Calculated properties

* CuAl (Pmmn, no. 59): r2SCAN meta-GGA 3d orbital population per Cu atom (occupied states) 9.7, Cu 3d-band center vs. EF (occupied states) -3.94 eV, 3p orbital population per Al atom (occupied states) 2.5, Al 3p-band center vs. EF (occupied states) -4.58 eV
* CaMgAu (P4/nmm, no. 129): r2SCAN meta-GGA 5d orbital population per Au atom (occupied states) 9.8, Au 5d-band center vs. EF (occupied states) -4.96 eV
* ZnIn4Ga5 (C2, no. 5): r2SCAN meta-GGA 4s orbital population per Ga atom (occupied states) 1.2, Ga 4s-band center vs. EF (occupied states) -5.86 eV, 4p orbital population per Ga atom (occupied states) 2.1, Ga 4p-band center vs. EF (occupied states) -3.65 eV
* Ba3La2PuTe6 (C2/m): r²SCAN+rVV10 5p orbital population per Ba atom (occupied states) 6.0, Ba 5p-band center vs. EF (occupied states) -14.58 eV, 5d orbital population per La atom (occupied states) 2.1, 4f orbital population per La atom (occupied states) 0.2, La 4f-band center vs. EF (occupied states) -2.52 eV, 6d orbital population per Pu atom (occupied states) 2.0
* Cu2GaAlSe2S2 (C2): r2SCAN meta-GGA 4p orbital population per Se atom (occupied states) 4.7, occupied Se 4p band center relative to the valence band maximum -3.73 eV, 3p orbital population per S atom (occupied states) 4.8, occupied S 3p band center relative to the valence band maximum -4.35 eV
* PdPuOTe2 (P4/nmm, no. 129): r2SCAN meta-GGA 2p orbital population per O atom (occupied states) 4.7, O 2p-band center vs. EF (occupied states) -4.88 eV, 5s orbital population per Te atom (occupied states) 1.7, Te 5s-band center vs. EF (occupied states) -11.34 eV, 5p orbital population per Te atom (occupied states) 4.2, Te 5p-band center vs. EF (occupied states) -2.89 eV
* C26H18Br2Cl2CuN4O6S2 (P-1): r²SCAN+rVV10 4p orbital population per Br atom (occupied states) 5.0, occupied Br 4p band center relative to the valence band maximum -2.87 eV, 3p orbital population per Cl atom (occupied states) 5.1, occupied Cl 3p band center relative to the valence band maximum -3.43 eV
* CaAuSi2 (P2_1/m, no. 11): r2SCAN meta-GGA 5d orbital population per Au atom (occupied states) 9.6, Au 5d-band center vs. EF (occupied states) -5.79 eV, 3p orbital population per Si atom (occupied states) 3.3, Si 3p-band center vs. EF (occupied states) -3.90 eV
* BaMg2MnSe4 (Cmcm, no. 63): r²SCAN+rVV10 5p orbital population per Ba atom (occupied states) 6.0, occupied Ba 5p band center relative to the valence band maximum -12.61 eV, 3d orbital population per Mn atom (occupied states) 5.4, occupied Mn 3d band center relative to the valence band maximum -2.58 eV, 4p orbital population per Se atom (occupied states) 5.3, occupied Se 4p band center relative to the valence band maximum -2.20 eV
* BaLaMg10 (Pmmm): r2SCAN meta-GGA 5p orbital population per Ba atom (occupied states) 6.0, Ba 5p-band center vs. EF (occupied states) -14.01 eV, 5d orbital population per La atom (occupied states) 3.0, La 5d-band center vs. EF (occupied states) -1.18 eV, 4f orbital population per La atom (occupied states) 0.1, La 4f-band center vs. EF (occupied states) -0.79 eV
* Ta4Mn3Fe (Pmmm, no. 47): r2SCAN meta-GGA 5d orbital population per Ta atom (occupied states) 4.0, Ta 5d-band center vs. EF (occupied states) -2.91 eV, 3d orbital population per Mn atom (occupied states) 6.0, Mn 3d-band center vs. EF (occupied states) -1.99 eV, 3d orbital population per Fe atom (occupied states) 6.9, Fe 3d-band center vs. EF (occupied states) -2.21 eV
* LaYRh4Ge4 (P4/mmm, no. 123): r2SCAN meta-GGA 4d orbital population per Rh atom (occupied states) 8.3, Rh 4d-band center vs. EF (occupied states) -3.16 eV, 4s orbital population per Ge atom (occupied states) 1.3, Ge 4s-band center vs. EF (occupied states) -9.58 eV, 4p orbital population per Ge atom (occupied states) 2.8, Ge 4p-band center vs. EF (occupied states) -3.85 eV